Calculated properties

lithium cadmium borate (LiCdBO3) in P-1, triclinic | r2SCAN | bulk elastic modulus: 87 GPa